DFT results

r²SCAN gives copper in an interstitial position adjacent to boron substituting for silicon in alpha-quartz SiO2 (charge 0, C1 symmetry, local vibrational mode: the 3rd highest of 4, mostly of atoms other than the defect's B, in a phonon gap) (remark: its lab check passed, but had no case like this) a harmonic wavenumber of 942 cm-1 and a harmonic wavenumber (¹⁰B in place of ¹¹B at the defect's B) of 945 cm-1. scalar-relativistic Hartree-Fock predicts that a single gas-phase pair of neutral Y and Re atoms (lowest electronic state found, relative to the separate atoms) (remark: not checked against measurements; lacks spin-orbit coupling, which matters here) has an interaction energy (1.1 Å apart) of 143.1 eV, an interaction energy (1.2 Å apart) of 90.28 eV, an interaction energy (1.3 Å apart) of 57.40 eV, an interaction energy (1.4 Å apart) of 36.70 eV, an interaction energy (1.5 Å apart) of 23.74 eV and an interaction energy (1.6 Å apart) of 15.28 eV. r²SCAN predicts that Ti substituting for Al at the Σ3 (112)[1-10] symmetric tilt grain boundary in CsCl-type NiAl (one solute atom per 0.80 nm²) (remark: not checked against measurements) has a Rice-Wang change in the work of separation per solute atom (negative if embrittling) (solute at its most stable site on either fracture surface) of -0.09 eV, a change in the work of separation per area (solute at its most stable site on either fracture surface) of -0.02 J/m² and a free-surface segregation energy from a substitutional site in bulk NiAl (negative if bound) (solute at its most stable site on either fracture surface) of -0.15 eV. r2SCAN on HSE06 geometries predicts that indium at a substitutional site adjacent to aluminum at a substitutional site in Si (charge -1, spin 1/2, about C3v symmetry, nucleus: Si with 4 Si at 2.35 to 2.36 Å, 5.81 Å from the atom with the most spin, mean of 3 alike) has a net spin on the atom (in its Voronoi cell) of 0.013 electrons. PBEsol + non-self-consistent spin-orbit coupling on rescaled r2SCAN geometries predicts that a free-standing 0.78 nm thick (001) film of MoSi2 (space group I4/mmm) (6 atomic layers, both faces Si-terminated and cut 1.29 Å above the next Mo layer, 300 K, current along [010]) (remark: not checked against measurements; very sensitive to the Fermi level) has a ballistic conductance per width (Fermi level shifted by -0.2 eV) of 7.64 G₀/nm, a ballistic conductance per width (Fermi level shifted by -0.1 eV) of 5.21 G₀/nm, a ballistic conductance per width (Fermi level shifted by +0.1 eV) of 6.15 G₀/nm and a ballistic conductance per width (Fermi level shifted by +0.2 eV) of 7.15 G₀/nm. r2SCAN on r2SCAN+rVV10 geometries gives a C atom (in C3H9Si; bonded to 3 H and Si; one of 3 alike) of reacted SiHMe3 (split into C3H9Si (on O) and H (on Mo)) on Mo(110) surface with a 1/2 ML (2×1) oxygen overlayer in threefold sites (coverage 0.89 per nm²) (remark: other products may be lower) a Bader charge of C (ground state) of -0.77 e, a Bader charge of C (with the core hole, counting its charge) of -1.42 e, an adsorbate's gain of Bader electrons with the core hole (which overstates the charge transfer) of 0.20 and a range of the initial-state C 1s shifts over the like atoms (highest less lowest) of 0.14 eV. ωB97X-D3(BJ) predicts that the transition state of the gas-phase reaction HfI4 + SiCl(OSiH3)3 → HfClI3 + SiI(OSiH3)3 (singlet path; second reactant: a molecular model of a chloride; surface modeled: silica) (remark: another of the model's groups binds in the highest saddle, which may lie too low) has a Si-I distance (forming bond) of 2.68 Å and a Si-I Mayer bond order (forming bond) of 0.70. harmonic transition-state theory on optB88-vdW//rev-vdW-DF2 gives the dissociation of adsorbed O2 into 2 O adatoms on Rh(111) at an acetylacetonate coverage of 1.9 nm⁻² (1.57 nm² cell, acac: acetylacetonate) (remark: the same calculation in rev-vdW-DF2 missed its lab check on clean surfaces' barriers; any barrier to entering the layer is left out) a log10 of the reaction probability per collision from the gas (300 °C, if the layer doesn't block it) of 0.0. RPBE + Boltzmann transport gives orthorhombic ZrIr (space group No. 63) (remark: the same calculation in r2SCAN missed its lab check) a phonon-limited resistivity at 373 K (along a) of 10.3 μΩ cm, a phonon-limited resistivity at 373 K (along b) of 55.7 μΩ cm, a phonon-limited resistivity at 373 K (along c) of 20.2 μΩ cm and a phonon-limited resistivity at 373 K (averaged over directions) of 18.3 μΩ cm. r²SCAN predicts that an O atom (bonded to 2 Ga and 1 Zn; to 1 In, 2 Ga and 1 Zn without the defect; 3.83 Å from the defect) at interstitial H (charge -1; as a hydroxyl; nearest metals Ga at 2.4 Å, Ga at 2.5 Å, Zn at 2.8 Å, Ga at 2.9 Å and Ga at 3.1 Å) in glassy InGaZnO4 (remark: not checked against measurements; a learned potential made the glass; metals trap two of the electrons, and in HSE06 such forms are almost never as stable as charge +1; without the cell's charged background, about 0.2 eV higher per unit of positive charge; with the core hole its sign may differ) has an initial-state O 1s binding-energy shift (relative to its element's mean in the defect-free film) of -0.48 eV and an initial-state O 1s binding-energy shift (relative to the same atom without the defect) of -0.41 eV. r2SCAN+rVV10//rev-vdW-DF2 gives an adlayer of atomic Hf on Hf/N-terminated HfN(100) (1.03 nm² cell) (remark: not checked against measurements; lies above a mixture of thinner and denser layers in rev-vdW-DF2; may include the slab's own magnetism; the program warned about an electronic state) a mean formation energy per adsorbate (8.8 per nm², against Hf(s)) of 0.14 eV and a mean formation energy per adsorbate (10.7 per nm², against Hf(s)) of 0.08 eV. HSE06-D3(BJ)//r2SCAN+rVV10 predicts that the reaction O-H* + RuCp2 → O-Ru(C5H5)* + CpH (first ligand exchange) on hydroxylated α-Al2O3(0001), with 15.3 bridging OH per nm² (1.37 nm² cell) (remark: not checked against measurements) has an adsorption energy before reaction (negative if bound) of -0.93 eV, a reaction energy (from the separated reactants to the separated products) of 1.66 eV, a reaction energy (from the separated reactants to the separated products, at the best site found) of 1.41 eV and a reaction energy (from the separated reactants to the adsorbed products, before desorption) of 2.63 eV. GGA-PBEsol predicts that P21/c monoclinic HfO2 with 6.25% La and 6.25% Al cation-site substitution and 3.12% compensating O-site vacancies (stress-free, one quasi-random Hf28La2Al2O62 cell) (remark: not checked against measurements) has a shortest edge of the pseudocubic cell of 5.104 Å, a middle edge of the pseudocubic cell of 5.177 Å and a longest edge of the pseudocubic cell of 5.277 Å. r2SCAN with HSE06 band edges predicts that copper substituting for tantalum in B-Ta2O5 (space group No. 15) (in the growth that favours it most, with chemical potentials relative to the elements of -0.47 eV for Cu and -8.07 eV for Ta) (remark: not checked against measurements) has a formation energy with Fermi level at valence band top (charge +4) of 1.26 eV, a formation energy with Fermi level at valence band top (charge +3) of 1.67 eV, a formation energy with Fermi level at valence band top (charge +2) of 2.40 eV, a formation energy with Fermi level at valence band top (charge +1) of 3.07 eV, a formation energy with Fermi level at valence band top (charge 0) of 4.76 eV and a formation energy with Fermi level at valence band top (charge -1) of 5.93 eV. HSE06 on r2SCAN+rVV10 geometries gives boron-doped wurtzite AlN (16.7% of cation sites) ((0001) film at -1% biaxial strain, one quasi-random Al40B8N48 cell, lowest unconstrained path found for polarization reversal in 48 formula units) a calculated band gap (at the transition state) of 5.52 eV. optB88-vdW//rev-vdW-DF2 predicts that the reaction cymene* + O* → cyclo[C(C(CH3)2)CHCHC(CH3)CHCH]* + OH* on Ru(10-11) (cymene: p-cymene) (remark: the same calculation in rev-vdW-DF2 missed its lab check; the barrier may be too low, as DFT didn't follow the whole path) has an activation barrier from the separately adsorbed reactants of 1.25 eV. r²SCAN predicts that lanthanum interstitial migration in hafnon (HfSiO4) (path: the lowest for long-range travel along one line, charge +3) (remark: not checked against measurements) has a migration barrier of 1.71 eV, a migration volume (positive if pressure raises the barrier) of 4.4 Å³, a slope of the migration barrier with tensile biaxial strain in the (001) plane of -486 meV/%, a slope of the migration barrier with tensile strain under uniaxial stress along [100] (minimum over orientations) of -293 meV/% and a slope of the migration barrier with tensile strain under uniaxial stress along [100] (maximum over orientations) of -168 meV/%. HSE06-D3(BJ)//r2SCAN+rVV10 predicts that the reaction Cl* + H* → HCl(g) (recombinative desorption) at neighbouring atoms of two dimers in one row (Si-Cl and Si-H) on silicon monolayer on germanium (001)-(2×1), hydrogen-passivated away from the reaction site (2.56 nm² cell) (remark: not checked against measurements; a state with two lone dangling bonds may have a lower, spin-polarized form) has a reaction energy (to the separated products) of 3.14 eV, a reaction energy (to the adsorbed products, before desorption) of 2.88 eV and a desorption energy of the gaseous product of 0.26 eV. r2SCAN+rVV10 predicts that one Ar atom on free-standing monolayer h-BN with a triangular nine-atom hole (six B and three N) whose 9 rim atoms each carry one H (remark: r2SCAN+rVV10 missed its lab check on the few such cases measured) has an energy relative to the free gas (at the transition state for passing through) of 0.064 eV, an adsorption energy (in its physisorption well, negative if bound) of -0.127 eV and a barrier to pass through the sheet from its physisorption well of 0.191 eV. optB88-vdW//rev-vdW-DF2 gives the reaction Mo(NH2)* → Mo* + NH2* on Mo/N-terminated β-Mo2N(001) (remark: the same calculation in rev-vdW-DF2 missed its lab check) an activation barrier from the adsorbed reactant of 0.73 eV. transition-state theory on r2SCAN+rVV10 predicts that MoOF4 adsorbed on a full inhibitor layer of acetylacetone (enol) (bound by Hacac → C5H7O2* + ½ H2; 2.7 per nm²) on W(110) (clean surface) (1.48 nm² cell) (remark: not checked against measurements; the adsorbed precursor is ionized, so this holds only at about one per cell; with estimated vibrations) has a Arrhenius activation energy of molecular desorption (400 °C) of 1.00 eV, a log10 of the prefactor of molecular desorption in s⁻¹ (400 °C) of 15.9, a log10 of the rate constant of molecular desorption in s⁻¹ (250 °C) of 6.2, a log10 of the rate constant of molecular desorption in s⁻¹ (400 °C) of 8.4 and a log10 of the rate constant of molecular desorption in s⁻¹ (550 °C) of 9.8. rev-vdW-DF2//r2SCAN+rVV10 gives bis(ethylcyclopentadienyl)ruthenium adsorbed on a full inhibitor layer of trimethoxy(propyl)silane (bound by Si(nPr)(OMe)3 + H* → SiC5H13O2* + CH4O; 2.3 per nm²) on hydroxylated monoclinic ZrO2(-111), with 4.5 bridging OH per nm² (1.33 nm² cell) (remark: not checked against measurements; includes a rearrangement of the surface) a molecular adsorption energy (negative if bound) of -0.57 eV. r²SCAN predicts that O vacancy close to the GaN(0001)/Al2O3 interface (1.7 Å into the amorphous Al2O3 from interface 2, the N face, (000-1), of GaN against Al2O3, at a site bonded to 3 Al) (remark: one site in one model; the defect moves or rebonds away from this site; a lower structure may be missing; the same calculation in HSE06 missed its lab check) has an effective correlation energy U (charge +1) of -0.78 eV. LAK on r2SCAN geometries gives SnO2 (P42/mnm) with Br on 3.12% of the O sites (1.7×10²¹ cm⁻³) (periodic array of neutral dopants, at the undoped r2SCAN lattice, site symmetry m, no spin-orbit coupling) (remark: the same calculation in HSE06 missed its lab check; another form is close in energy, and other methods may prefer it) a calculated change in the band gap on doping (between the host-like band edges) of 0.017 eV. ωB97X-D3(BJ) gives the transition state of the gas-phase ligand exchange Ru(Me-amd)2(CO)2 + Si2H6 → RuH(Me-amd)(CO)2 + CH3NC(CH3)N(CH3)SiH2SiH3 (singlet path, step 2 of 2; Me-amd: N,N'-dimethylacetamidinate) a Ru-N distance (bond that the reaction breaks) of 2.10 Å, a Ru-N Mayer bond order (bond that the reaction breaks) of 0.85, a Si-H distance (bond that the reaction breaks) of 1.78 Å, a Si-H Mayer bond order (bond that the reaction breaks) of 0.33, a Ru-H distance (bond that the reaction forms) of 1.64 Å and a Ru-H Mayer bond order (bond that the reaction forms) of 0.55. HSE06 ΔSCF on r2SCAN+rVV10 geometries gives a C atom (in C12H27HfO3; bonded to O and 3 C; one of 3 alike) of the adsorbed product of the step O-H* + Hf(OtBu)4 → O-Hf(OtBu)3* + tBuOH on hydroxylated monoclinic HfO2(-111), with 2.3 terminal OH and 2.3 bridging OH per nm² (coverage 0.76 per nm²) (remark: not checked against measurements; the product may have lower forms) a core-level C 1s binding-energy shift (relative to C bonded to O and 3 C in gaseous Hf(OtBu)4) of 0.08 eV. PBEsol on HSE06 geometries gives tungsten substituting for titanium in rutile TiO2 (space group No. 136) (charge +1, spin 1/2, about D2h symmetry, nucleus: W with 6 O at 1.91 to 1.98 Å, part of the defect and with the most spin) (remark: transition-metal guests' couplings missed their lab check; much of the isotropic part may be the PAW potential's error; the PAW potential made test molecules' isotropic parts too large; the orbital term is left out, and may be large; the isotropic part lacks core polarization) an isotropic ¹⁸³W hyperfine coupling a of -21.1 MHz. B2GP-PLYP-D3(BJ)//ωB97X-D3(BJ) predicts that the gas-phase ion-pair formation e⁻ + IrCp(CO) → Ir(CO)⁺ + Cp⁻ + e⁻ (remark: not checked against measurements; a ground state's spin is unsure) has a thermochemical threshold energy at 0 K of 10.17 eV. RPBE//rev-vdW-DF2 predicts that an adsorbate layer of SiH on CoSi2(111) with Si termination (1.12 nm² cell) (remark: not checked against measurements) has a mean formation energy per adsorbate (0.9 per nm², against SiH4(g) and H2(g)) of -0.57 eV, a mean formation energy per adsorbate (2.7 per nm², against SiH4(g) and H2(g)) of -0.59 eV, a mean formation energy per adsorbate (5.4 per nm², against SiH4(g) and H2(g)) of -0.44 eV, a mean formation energy per adsorbate (8.1 per nm², against SiH4(g) and H2(g)) of -0.41 eV, a mean formation energy per adsorbate (9.0 per nm², against SiH4(g) and H2(g)) of -0.33 eV and a mean formation energy per adsorbate (9.9 per nm², against SiH4(g) and H2(g)) of -0.24 eV. ωB97M(2)//PBE0-D3(BJ) predicts that the gas-phase reaction InCl3(NH2Me) → InCl3 + MeNH2 (remark: this method missed its lab check) has a bond dissociation enthalpy at 298 K of 138.4 kJ/mol. HSE06 (relaxed in HSE06) gives an O vacancy holding two H in amorphous Ga2O3 (remark: a learned potential made the glass; not checked against measurements) a standard deviation over sites of the lowest single-hop barrier (charge 0, from two H on metals to H2) of 0.22 eV, a standard deviation over sites of the lowest single-hop barrier (charge 0, H moves among the metals) of 0.38 eV and a standard deviation over sites of the lowest single-hop barrier (charge 0, from two H on metals to one H on metal and a hydroxyl) of 0.35 eV. rev-vdW-DF2 gives Pd_Si in TiSi2(111) (C54 phase, Si termination, depth 0.6 Å) (axes a < b < c) (remark: this method missed its lab check on pure metals; the clean surface is partly reconstructed; metastable, as a structure with a displaced host atom lies lower) a substitution energy (Pd taken from solid Pd, Si returned to solid Si) of 0.52 eV and a segregation energy (from the like site 4.4 Å deep, negative if this site is favored) of -0.18 eV.